Calculated properties

Crystal; Space group; Case; Theory; Remark; Result
InGaZnO4; P2/m; Cr_Ga, Ga and Zn ordered in rows, charge +2, spin 1/2, about Cs symmetry, nucleus: O with 1 Cr at 1.63 Å and 2 Zn at 2.16 Å, 1.63 Å from the atom with the most spin; HSE06; -; "principal ¹⁷O hyperfine value (smallest in size) -1.92 MHz; principal ¹⁷O hyperfine value (middle in size) 3.97 MHz; principal ¹⁷O hyperfine value (largest in size) 21.8 MHz; core-polarization part of the isotropic ¹⁷O hyperfine coupling -16.1 MHz"
bond-breaking step that turns adsorbed CH3F into adsorbed CH3 plus fluorine adatom on Al/Ni-terminated NiAl(110); -; -; rev-vdW-DF2; not checked against measurements; reaction energy (each species adsorbed separately) -1.08 eV
Ge; Fd-3m; interstitial Na at the extrinsic stacking fault on (111), charge state +1; r²SCAN (VASP); -; "Bader charge of Na (on the lowest site in or beside the fault) 0.8 e; shortest Na-Ge distance (on the lowest site in or beside the fault) 2.736 Å; Bader charge of Na (far from the fault) 0.8 e; shortest Na-Ge distance (far from the fault) 2.606 Å"
monolayer WS2 with an adsorbed Sb_3 cluster; -; without surface reaction; r²SCAN+rVV10; "this method missed its lab check; a much lower form may have been missed; the heaped form may be barely stable, or a saddle"; energy of the heaped or upright form less the flat-lying form 1.33 eV
uncharged 180° domain wall in an SnS-type monolayer of SnSe; -; at +4% strain along the armchair axis with the other axis held, started between two rows, two walls per 10 cells; LDA; "not checked against measurements; the walls overlap; the wall may be at a saddle, and functionals differ widely"; "wall energy (negative if stripes are preferred) 14.87 meV/Å; peak polar displacement between the walls as a share of the uniform layer's 0.79"
the reaction WOCl4* + Si* → WOCl3* + SiCl* on Si-terminated tetragonal WSi2(112); -; -; harmonic transition-state theory on RPBE//rev-vdW-DF2; "the saddle has no imaginary mode on a rigid slab; the barrier may be far too high, as the path may not begin at the reactant's lowest pose"; "log10 of the forward rate constant in s⁻¹ (200 °C, per site at unit coverages) 5.7; log10 of the forward rate constant in s⁻¹ (300 °C, per site at unit coverages) 6.8; log10 of the forward rate constant in s⁻¹ (400 °C, per site at unit coverages) 7.6"
zinc blende GaN with Si on 18.8% of the cation sites and compensating vacancies on 6.25% of the cation sites; -; stress-free, one quasi-random Ga36Si9N48 cell; r2SCAN; not checked against measurements; energy relative to the wurtzite phase 34.6 meV per formula unit
interstitial H at the metastable form of the coincidence interface of Al-terminated θ-CuAl2(001) with Ta-terminated WC-type TaN(0001); -; 1 solute per 1.08 nm², 3:15 surface unit cell match, twist angle 15°, TaN strain 0.1% and -3.7%; r2SCAN; "this method missed its lab check; an idealized interface, with no sites tried inside the TaN; the clean interface may be only metastable; the fracture surfaces are metastable; the host has moments that may be an artifact; the conductor would break within itself first"; "Rice-Wang change in the work of separation per solute atom (negative if embrittling) (solute on the TaN fracture surface) -1.39 eV; change in the work of separation per area (solute on the TaN fracture surface) -0.21 J/m²"
amorphous SiO2 bearing 4.1 silicon-bound CH3 groups per square nanometer; -; "surface Si atom (bonded to 3 O, and to C of the adsorbate; 1.9 Å below the adsorbate-free surface's top heavy atom) beside reacted C2H4 (turned into C3H7 (with CH3 from the slab, on Si)), coverage = 0.69/nm2"; HSE06 ΔSCF on r²SCAN+rVV10 geometries; "its lab check passed, but had no case like this; one small patch, and a learned potential made the glass; other products may be lower"; "core-level Si 2p3/2 binding energy (from the vacuum level of the adsorbate-free surface, calibrated to one measured line) 107.39 eV; core-level Si 2p3/2 binding-energy shift (relative to the substrate's own line) -0.71 eV"
the reaction Ru(dmbd)* → Ru* + dmbd* on Ru(10-15); -; dmbd: 2,3-dimethylbutadiene; rev-vdW-DF2; this method puts whole depositions too far uphill; reaction energy (each species adsorbed separately) -0.19 eV
the gas-phase reaction [Ca(OEt)2]2 → 2 Ca(OEt)2; -; -; a collision-limit estimate on CCSD(T)//PBE0-D3(BJ); not checked against measurements; "log10 of an upper bound on the high-pressure rate constant in s⁻¹ (200 °C) -6.8; log10 of an upper bound on the high-pressure rate constant in s⁻¹ (300 °C) -1.9; log10 of an upper bound on the high-pressure rate constant in s⁻¹ (400 °C) 1.6"
bare Si(100) in the p(2×2) buckled-dimer reconstruction; -; "Cl atom (in ClSi; bonded to Si) of reacted SiCl2 (split into ClSi (on Si) and Cl (on Si)), coverage = 0.85/nm2"; HSE06 ΔSCF on r²SCAN+rVV10 geometries; "not checked against measurements; other products may be lower"; core-level Cl 2p3/2 binding-energy shift (relative to Cl bonded to Si in gaseous SiCl2) -1.77 eV
amorphous In-Ga-Zn oxide (In:Ga:Zn = 2:1:1); -; "Zn atom (bonded to 4 O; 2.72 Å from the defect) at an O vacancy holding one H (charge -1; as H on metal; the missing O was bonded to 2 In and 1 Ga; nearest metals In at 1.9 Å, Ga at 2.1 Å, In at 2.3 Å, Zn at 2.7 Å and Zn at 3.2 Å)"; HSE06 on r²SCAN geometries; "such values missed their lab check; a learned potential made the glass; it may ionize in a larger cell; metals trap two of the electrons, and in HSE06 such forms are almost never as stable as charge +1"; quadrupole coupling C_Q of ⁶⁷Zn -24.5 MHz
amorphous In-Ga-Zn oxide (In:Ga:Zn = 2:2:1); -; "O atom (bonded to 3 In and 1 Ga; 3.77 Å from the defect) at interstitial H (charge +1; as a hydroxyl; nearest metals Ga at 2.4 Å, Ga at 2.4 Å, In at 2.9 Å, In at 3.1 Å and Ga at 3.1 Å)"; r2SCAN; "such values missed their lab check; a learned potential made the glass; the sign means little, as η is near 1"; "quadrupole coupling C_Q of ¹⁷O -3.05 MHz; field-gradient asymmetry η 0.93"
H_i near the a-ZrO2/a-Al2O3 interface; -; depth of 5.8 Å in amorphous ZrO2 from interface 2, 1 O neighbor(s) in charge state +1, 2 Zr neighbor(s) in charge state -1, E_F = E_VBM of a-ZrO2, referenced to molecular H2; HSE06; "one site in one model; the H stays a proton, with its electrons on the stack's own atoms; not checked against measurements"; formation energy (charge 0) 0.96 eV
Ru-doped Σ9 (221)[1-10] symmetric tilt grain boundary in bcc Mo; -; Mo-site substitution, solute areal density 3.36 nm⁻²; LAK + Landauer transport; "the same calculation in r2SCAN missed its lab check on pure metals' clean boundaries; may not be converged"; "specific resistance added to the clean boundary's 0.049 fΩ m²; specific resistance 0.993 fΩ m²; mean electron reflection probability 53.3 %; Landauer conductance per area 0.5369 ×10¹⁵ S/m²"